Simulation summary

Within PBE+rVV10L, a (0 0 1)-oriented surface of titanium oxide (TiO2) (Pnma) (9.1 Å thick film) (remark: doubtful: it includes the strain energy of another functional's geometry) is found to have a surface energy γ of 0.8 J/m^2. When TiO2 (rutile, P42/mnm) is measured, the mean surface energy is 2.2 J/m² (calorimetry).
Within PBE, an eta-Ta2N3(0 0 1) slab (8.1 Å thick film) (remark: doubtful: it includes the strain energy of another functional's geometry) is found to have a surface energy γ of 2.5 J/m^2.
Within PBEsol, the (11-20) surface of CuInO2 (P3m1) (7.0 Å film) is found to have a surface energy γ of 0.8 J/m^2.
Within PBEsol, an intermetallic Fe3Co(0 1 0) slab (Immm) (4.0 Å thick film) is found to have a surface energy γ of 2.7 J/m^2.
Within PET-MAD-S 1.6 (machine-learned potential), the (10-10) surface of HfTi2N3 (P-3m1) (5.3 Å film) is found to have a surface energy γ of 2.9 J/m^2.
The (100) surface of CoAsP (P21) (15.6 Å film) was studied in PBEsol (remark: doubtful: it includes the strain energy of another functional's geometry), where its surface energy γ equals 1.2 J/m^2.
Within LDA, a theta-Al2O3(0 0 1) slab (C2/m) (5.5 Å thick film) (remark: doubtful: it includes the strain energy of another functional's geometry) is found to have a surface energy γ of 1.7 J/m^2. Experiment gives Al2O3 (phase not stated) a mean surface energy of 0.905 J/m² (face).
Within MACE-MPA-0 (machine-learned potential), a Ru(10-10) slab (11.7 Å thick film) is found to have a surface energy γ of 2.9 J/m^2.
Within PBEsol, a B1 PbSe(0 0 1) slab (15.3 Å thick film) is found to have a surface energy γ of 0.3 J/m^2.
Within PBE, a Hf5CN4(1 1 0) slab (I4/m) (10.2 Å thick film) is found to have a surface energy γ of 2.1 J/m^2.
a CrB-type SrSi(0 0 1) slab (10.1 Å thick film) was studied in SevenNet-0 (machine-learned potential), where its surface energy γ equals 0.5 J/m^2.
a BiTl2SbSe4(0 1 0) slab (C2/m) (8.4 Å thick film) was studied in LDA (remark: doubtful: it includes the strain energy of another functional's geometry), where its surface energy γ equals 0.4 J/m^2.